First-principles data

BEEF-vdW run on Sr2SbSnAs in No. 2, neutral Sr-on-Sb antisite defect (Sr_Sb), 30-atom cell, chemical potentials of the pure elements (remark: doubtful: it includes the strain energy of another functional's geometry) finished: formation enthalpy = 1.14 eV
r2SCAN run on Hf8TeSeS2 in No. 44 finished: ΔEf = -0.92 eV atom⁻¹